Computed values

PBEsol predicts that Nb₃TaAs₂P₂ (space group Pmm2, #25) (-3.6% biaxial strain in the (001) plane, other dimensions held) has a strain energy of 71.97 meV atom⁻¹ and an average of the two in-plane principal stresses (tension taken as positive) of -20.88 GPa.

rVV10 predicts that MnPdFe₂ (space group P3m1, #156) (remark: not the ground state; doubtful: the cell isn't fully relaxed) has a DOS near EF (about ±0.2 eV) of 1.348 states/eV per atom, an average Fermi velocity of 2.331 10⁵ m/s, a spin polarization near the Fermi level of -19.62 % and a maximum local spin moment of 2.386 Bohr magnetons.

PBE+D3(BJ) gives ZnCdS₂ (space group P3m1, #156) (-1.2% uniaxial strain along [1-100]) a mean atomic volume of 22.4 Å^3/atom.

PW91 gives orthorhombic magnesium germanium nitride a hole effective mass (harmonic mean over directions) of 0.569 mₑ.

HSE06@PBE predicts that GaB5N6 (space group P-62m) (-2.4% biaxial strain in the (11-20) plane, other dimensions held) has a calculated E_gap of 5.22 eV.

GLLB-SC predicts that tetragonal ZrOS (space group P4/nmm) (-1.2% biaxial strain in the (110) plane) has an average electron effective mass of 0.41 mₑ.

PBEsol predicts that Zr₂HfS₆ (space group Immm, #71) has a mean atomic volume of 19.6 Å^3/atom.

PBE+D3(BJ) predicts that LiNaH₂ (space group P4/mmm, #123) (+2% biaxial strain in the (001) plane, other dimensions held) has a hole effective mass (harmonic mean over directions) of 0.698 mₑ, a strain energy of 1.901 meV atom⁻¹ and an average of the two in-plane principal stresses (tension taken as positive) of 1.453 GPa.

PBEsol predicts that ZnCu₃NiCo₃ (space group P6̄m2, #187) (at 6 GPa) has a lattice parameter along the a axis of 4.928 Å, a unit-cell parameter c of 4.098 Å, a volumetric mass density of 9.469 g/cm^3, a mean nearest-neighbour distance of 2.443 Å, a minimum first-shell distance around Cu of 2.434 Å and a maximum first-shell bond length around copper of 2.505 Å.

PBE+D3(BJ) gives TaNbTe4 (space group P-3m1) a mean atomic volume of 25.4 Å^3/atom.

PBEsol predicts that TaTi₂C₂Si (space group P6₃mc, #186) has a DOS near EF (about ±0.4 eV) of 0.307 states/eV per atom.

PBE predicts that AuNiMn₂Sb₂ (space group R3m, #160) has a ΔEf of -0.09 eV atom⁻¹.